Computed values

NaLaPbSeTe2 (Cmcm, orthorhombic) was studied in PET-OMAD-S (machine-learned potential), where its formation energy equals -0.91 eV/atom.
SnGaInZnN4 (Pm, monoclinic) was studied in PET-OMAD-S (machine-learned potential), where its formation energy equals -0.14 eV/atom.
Within HSE06, CrCu2O2 (P-3m1, trigonal) (remark: not the ground state) is found to have a formation energy of -1.23 eV/atom.
arsenopyrite-type RuSbTe (P21/c) was studied in PET-OMat-S+D3(BJ) (machine-learned potential), where its formation energy equals -0.36 eV/atom.
Within LDA, Cd3BeTe4 (I-42m, tetragonal) is found to have a formation energy of -0.35 eV/atom.
Within RPA@r2SCAN, In2BNP2 (Cm, monoclinic) is found to have a formation energy of -0.13 eV/atom.
Within HSE06, ordered In0.625Ga0.375Sb (I-4m2, tetragonal) is found to have a formation energy of -0.22 eV/atom.
Within vdW-DF-cx, Hf2NaN3 (P-3m1, trigonal) is found to have a formation energy of -1.65 eV/atom.
BiK2CsF6 (R3, rhombohedral) was studied in rMS-RPBEl, where its formation energy equals -2.51 eV/atom.
LaNbO4 (I41/amd) was studied in PBEsol, where its formation energy equals -3.13 eV/atom.
PtRh2Ru (I4/mmm, tetragonal) was studied in LDA (remark: doubtful: it includes the strain energy of another functional's geometry), where its formation energy equals 0.00 eV/atom.
Within PET-OMat-S (machine-learned potential), BiZnHf (I4/mmm, tetragonal) is found to have a formation energy of -0.14 eV/atom.
Within PET-OMAD-S (machine-learned potential), InNaSi (P4/nmm, tetragonal) is found to have a formation energy of 0.05 eV/atom.
Within PBEsol, ordered Mg0.5Hg0.5S (R-3m, rhombohedral) is found to have a formation energy of -0.77 eV/atom.
RbAsTe2 (R3m, rhombohedral) was studied in TPSS, where its formation energy equals -0.40 eV/atom.
CaLi2Na2P2 (R-3m, rhombohedral) was studied in r2SCAN, where its formation energy equals -0.83 eV/atom.
Within r2SCAN, AgAu4Sr (F-43m, cubic) is found to have a formation energy of -0.44 eV/atom.
Within r2SCAN, chalcopyrite Ga0.5Al0.5P is found to have a formation energy of -0.63 eV/atom.
Within mBEEF, NiSrSi2 (R3m, rhombohedral) is found to have a formation energy of -0.43 eV/atom.
WRu2Si (P4/mmm) was studied in PET-MAD-S 1.6 (machine-learned potential), where its formation energy equals -0.34 eV/atom.
Mg2Hg3Zn3Te8 (P3m1) was studied in HSE06, where its formation energy equals -0.58 eV/atom.
Within r2SCAN, TiLa2Te (R-3m, rhombohedral) (remark: not the ground state) is found to have a formation energy of -0.52 eV/atom.
BeNaAs (P4/nmm, tetragonal) was studied in mBEEF, where its formation energy equals -0.49 eV/atom.
Within HSE06, MoNbAs2 (P3m1, trigonal) is found to have a formation energy of -0.54 eV/atom.